{"formula": "Ba₂CaMg₂O₁₆Si₄Sr₃", "sg": "P3m1", "xc": "r2SCAN meta-GGA", "shear modulus G [GPa]": 65.9, "E-modulus [GPa]": 165, "Poisson's ratio": 0.25, "density [g/cm^3]": 4.56, "B [GPa]": 111, "universal elastic anisotropy index": 0.28}
{"formula": "La₂P₃Rh₄Sc", "sg": "P-4m2", "xc": "r2SCAN meta-GGA", "shear modulus G [GPa]": 51.4, "E-modulus [GPa]": 138, "Poisson's ratio": 0.34, "density [g/cm^3]": 7.77, "B [GPa]": 144, "universal elastic anisotropy index": 0.49}
{"formula": "Bi₄NbTi₄", "sg": "I4/m", "xc": "r2SCAN meta-GGA", "shear modulus G [GPa]": 20.5, "E-modulus [GPa]": 55.4, "Poisson's ratio": 0.35, "density [g/cm^3]": 8.84, "B [GPa]": 60.8, "universal elastic anisotropy index": 9.0}
{"formula": "AuRh₃Zr₂", "sg": "P-3m1", "xc": "r2SCAN meta-GGA", "shear modulus G [GPa]": 49.4, "E-modulus [GPa]": 136, "Poisson's ratio": 0.38, "density [g/cm^3]": 11.5, "B [GPa]": 193, "universal elastic anisotropy index": 3.0}
{"formula": "Mg2CuAu4In", "sg": "R-3m", "xc": "r2SCAN meta-GGA", "shear modulus G [GPa]": 18.6, "E-modulus [GPa]": 52.7, "Poisson's ratio": 0.42, "density [g/cm^3]": 12.2, "B [GPa]": 107, "universal elastic anisotropy index": 27}
{"formula": "Co₂Rh₃V₃", "sg": "Immm", "xc": "r2SCAN meta-GGA", "shear modulus G [GPa]": 89.0, "E-modulus [GPa]": 232, "Poisson's ratio": 0.30, "density [g/cm^3]": 9.38, "B [GPa]": 196, "universal elastic anisotropy index": 1.3}
{"formula": "As₂Ca₂Sr", "sg": "P-3m1", "xc": "r²SCAN+rVV10", "shear modulus G [GPa]": 23.6, "E-modulus [GPa]": 59.6, "Poisson's ratio": 0.26, "density [g/cm^3]": 3.49, "B [GPa]": 40.0, "universal elastic anisotropy index": 0.78}
{"formula": "TiCoC", "sg": "P-62m", "xc": "r2SCAN meta-GGA", "shear modulus G [GPa]": 175, "E-modulus [GPa]": 432, "Poisson's ratio": 0.24, "density [g/cm^3]": 6.87, "B [GPa]": 275, "universal elastic anisotropy index": 0.06}